Calculated properties

Task: estimate the HISS result for Ti<sub>8</sub>NiCd<sub>3</sub> [P4/mmm, tetragonal].
Answer: density of states within about 0.4 eV of the Fermi energy 0.403 states/eV per atom

Q: What does TM give for GeSc<sub>2</sub>S<sub>2</sub>Te<sub>2</sub> [Pmm2, orthorhombic]?
A: The density of states within about 0.4 eV of the Fermi energy is 0.096 states/eV per atom.

Task: estimate the hybrid DFT (HSE06) result for FeCo<sub>3</sub>Pd<sub>4</sub>Ni<sub>6</sub> [Pm, monoclinic] (remark: doubtful: the cell isn't fully relaxed).
Answer: density of states within about 0.4 eV of the Fermi energy 0.318 states/eV per atom, spin polarisation near the Fermi level -27.95 % and largest local magnetic moment (spin contribution) 3.457 μ_B

Q: What does DFT (PBEsol) give for Sc<sub>3</sub>Co<sub>2</sub>Zn [P4/mmm, tetragonal] (spins ferromagnetic)?
A: The density of states within about 0.4 eV of the Fermi energy is 0.611 states/eV per atom, the spin polarisation near the Fermi level is 5.63 % and the largest local magnetic moment (spin contribution) is 0.343 μ_B.

Q: What does WC give for Ni6HfGe4 [P-6m2]?
A: The density of states within about 0.4 eV of the Fermi energy is 0.510 states/eV per atom.

Task: estimate the hybrid DFT (HSE06) result for RhNiSi<sub>3</sub>Ge [Pm, monoclinic] (remark: doubtful: the average over energy may be far from the value at the Fermi level itself, and can even change the other way).
Answer: density of states within about 0.4 eV of the Fermi energy 0.171 states/eV per atom

Task: estimate the DFT (r2SCAN) result for Hf<sub>2</sub>Nb<sub>3</sub>MoN<sub>6</sub> [Amm2, orthorhombic].
Answer: density of states within about 0.4 eV of the Fermi energy 0.326 states/eV per atom

Q: What does DFT (PBEsol) give for Ti2MnFe [P4/mmm] (P4/mmm order with 67% unlike pairs)?
A: The density of states within about 0.4 eV of the Fermi energy is 0.842 states/eV per atom, the spin polarisation near the Fermi level is -21.66 %, the largest local magnetic moment (spin contribution) is 0.466 μ_B, the magnetocrystalline anisotropy energy (positive for an easy axis) is 0.003 meV/atom, the magnetocrystalline anisotropy energy density (positive for an easy axis) is 0.035 MJ/m³ and the m<sub>L</sub> (most magnetic element) is 0.011 μ_B.

Q: What does r²SCAN+rVV10 give for Hf<sub>2</sub>ZrNbS<sub>8</sub> [P3m1, trigonal] (at 8 GPa)?
A: The density of states within about 0.4 eV of the Fermi energy is 0.224 states/eV per atom.

Task: estimate the DFT (r2SCAN) result for La<sub>3</sub>Pd<sub>4</sub>Pb<sub>4</sub> [Immm, orthorhombic].
Answer: density of states within about 0.4 eV of the Fermi energy 0.587 states/eV per atom

Q: What does DFT (PBEsol) give for MgZrCoRh [P-42m, tetragonal] (on the lattice of MgZrRuRh)?
A: The density of states within about 0.4 eV of the Fermi energy is 0.456 states/eV per atom, the Hill-averaged shear modulus G<sub>H</sub> is 57.77 GPa, the isotropic Young's modulus in the Voigt–Reuss–Hill (VRH) scheme is 149.7 GPa, the elastic stiffness c11 is 189.8 GPa, the elastic stiffness c12 is 109.0 GPa and the elastic stiffness c13 is 77.80 GPa.

Q: What does DFT (r2SCAN) give for Fe13CoIr2 [P4/mmm]?
A: The density of states within about 0.4 eV of the Fermi energy is 0.559 states/eV per atom, the spin polarisation near the Fermi level is -32.98 %, the Hill-averaged shear modulus G<sub>H</sub> is 92.67 GPa, the isotropic Young's modulus in the Voigt–Reuss–Hill (VRH) scheme is 241.3 GPa, the elastic stiffness c11 is 287.4 GPa and the elastic stiffness c12 is 164.8 GPa.

Q: What does HSE12s give for Fe<sub>2</sub>CoNiGe<sub>8</sub> [Immm, orthorhombic] (-1.6% biaxial strain in the (010) plane)?
A: The density of states within about 0.4 eV of the Fermi energy is 0.199 states/eV per atom, the spin polarisation near the Fermi level is -10.65 % and the largest local magnetic moment (spin contribution) is 1.999 μ_B.

When CrSb2 (marcasite/loellingite type, Pnnm) is measured, the ordered moment is 1.94 μB (for Cr, 4 K, neutron diffraction).
Task: estimate the DFT-LDA result for chromium diantimonide [Pnn2, orthorhombic].
Answer: density of states within about 0.4 eV of the Fermi energy 0.503 states/eV per atom and largest local magnetic moment (spin contribution) 2.236 μ_B

Q: What does DFT (PBEsol) give for Sc<sub>3</sub>RhGaAl<sub>2</sub>SnGe [Ima2, orthorhombic]?
A: The density of states within about 0.4 eV of the Fermi energy is 0.360 states/eV per atom.

Q: What does DFT (r2SCAN) give for Cu<sub>3</sub>CdO<sub>4</sub> [R-3m, rhombohedral]?
A: The density of states within about 0.4 eV of the Fermi energy is 0.684 states/eV per atom.